Calculated properties

formula & case & theory & remark & result \\
\hline
Zr_Nb in NbSi$_{2}$(10$\bar{1}$2) (Si-terminated, site depth 4.1 Å) & - & RPBE on rescaled rev-vdW-DF2 geometries & the same calculation in rev-vdW-DF2 missed its lab check on pure metals & substitution energy (Zr taken from solid Zr, Nb returned to solid Nb) 0.23 eV \\
β-Si3N4(0001) with 6.0 NH2 and 6.0 NH per nm² & band of the rock of NH2 bonded to Si (mixed with the Si-N stretch of NH2 bonded to Si; the higher in wavenumber of 2 such; 4 modes per cell) at the reacting site after the step N-MoF5* + NH3 → N-MoF4(NH2)* + HF (earlier: MoF6 binds at N-H and loses F as HF; one surface proton had also moved), 1.5 nm² cell & r²SCAN+rVV10 & not checked against measurements; the product may have lower forms; less sure, as it couples to atoms that were held & infrared intensity (per cell, field normal to the surface) 33 km/mol \\
the aqueous equilibrium [Co(C3H4N2)(H2O)5]³⁺ + C3H4N2 ⇌ [Co(C3H4N2)2(H2O)4]³⁺ + H2O & ligand, in any protonation state: imidazole & ωB97M-V/SMD//B3LYP-D4 with no outer waters & this method missed its lab check; the method's mean absolute error on like measurements is 9.3 log units; a species may have a lower form & log10 of the binding constant at 25 °C 10.4; standard Gibbs energy of reaction at 25 °C -59.3 kJ/mol \\
H2Se adsorbed on bare monoclinic ZrO2(-111) & coverage 0.75 per nm², intact & ωB97M-V//r²SCAN+rVV10 & not checked against measurements; at best metastable, as a reacted form is lower in r2SCAN+rVV10 & adsorption energy (negative if bound) -0.64 eV \\
a bilayer of SnSSe (Se-Sn-S from the bottom) on ZrSe2 in AbC BcA stacking & sites lettered from the bottom, anions in capitals, strained to a common lattice & HSE06 on r²SCAN+rVV10 geometries & not checked against measurements & valence band maximum relative to the vacuum above (at Γ) -6.477 eV; share of the valence band maximum on layer 1 from the bottom 99 %; share of the valence band maximum on layer 2 from the bottom 1 %; conduction band minimum relative to the vacuum above (at M) -5.472 eV; share of the conduction band minimum on layer 1 from the bottom 76 %; share of the conduction band minimum on layer 2 from the bottom 24 % \\
Ga on Hf's site near the interface of amorphous HfO2 on amorphous InGa3Zn2O8 & 6.1 Å into the amorphous HfO2 from interface 1, at a site bonded to 7 O & hybrid DFT (HSE06) & one site in one model; this method missed its lab check & isotropic O-17 hyperfine coupling of the atom with the most spin (charge state +2) -51.6 MHz \\
(001) CuCl$_{2}$ & reaction Cu(CF3COO)* + Cl* → Cu vacancy + CuCl(CF3COO)(g) at a top Cu atom (originally bonded to 4 Cl), 1.67 nm² surface cell & RPBE//r²SCAN+rVV10 & not checked against measurements; a lower magnetic state may exist; its electronic state is in doubt & desorption energy of the etch product 0.38 eV \\
hydroxylated monoclinic HfO2(-111), with 2.3 terminal OH, 2.3 bridging OH and 2.3 H2O per nm² & Cl atom (in Cl4Si2; bonded to Si; one of 4 alike) of reacted Si2Cl6 (split into Cl4Si2 (on O) and 2 × Cl (on Hf)), coverage 0.76 per nm² & PBEsol ΔSCF on r²SCAN+rVV10 geometries & not checked against measurements; other products may be lower & core-level Cl 2p3/2 binding-energy shift (relative to Cl bonded to Si in gaseous Si2Cl6) -1.95 eV \\
TiF$_{4}$→SiCl$_{4}$→H$_{2}$ thermal ALD of TiSi$_{2}$ on Si/Ti-terminated C54 TiSi$_{2}$(131) (a < b < c) & doses: 10 Pa for 2 s then 100 Pa for 10 s then 100 Pa for 10 s, with 5 s purges & a mean-field microkinetic model on RPBE//rev-vdW-DF2 (worse than guessing on published processes) & this model missed its lab check; some by-products' volatility is assumed; no growth of TiSi2; that may be false, as this functional puts deposition too far uphill & net Si growth per cycle (100 °C) 0.00 atoms/nm²; net Ti growth per cycle (100 °C) 0.00 atoms/nm²; net Si growth per cycle (200 °C) 0.00 atoms/nm²; net Ti growth per cycle (200 °C) 0.00 atoms/nm²; net Si growth per cycle (300 °C) -0.019 atoms/nm²; net Ti growth per cycle (300 °C) 0.00 atoms/nm² \\
bare Co(0001) & reaction AlMe* → Al* + Me* (further dissociation; following AlMe3 → AlMe2* + Me* and then AlMe2* → AlMe* + Me*; the grafted Al is bonded to three Co of the surface), 0.84 nm² cell & r²SCAN+rVV10 & not checked against measurements & activation barrier 1.30 eV; reverse barrier 0.46 eV \\
Se interface diffusion at the Rh(111) ∥ α-Al$_{2}$O$_{3}$(0001) CSL interface (Al-terminated) & 3:1 surface unit cells, twist angle 30°, in-plane strain in Al$_{2}$O$_{3}$ of -2.2% and -2.2% & DFT (r2SCAN) & this method missed its lab check; an idealized interface; the cell's two interfaces act on each other across the thin layer & energy of the substitutional Se above the most stable state of Se there 0.00 eV; energy of the pair of substitutional Se and a vacancy on Rh sites above the most stable state of Se there 0.38 eV \\
the reaction O2* → 2 O* on Ru(0001) precovered with 9.8 CO per nm² & 1.02 nm² cell & harmonic transition-state theory on optB88-vdW//rev-vdW-DF2 & the same calculation in rev-vdW-DF2 missed its lab check on clean surfaces' barriers; any barrier to entering the layer is left out & log10 of the reaction probability per collision from the gas (300 °C, if the layer doesn't block it) 0.0 \\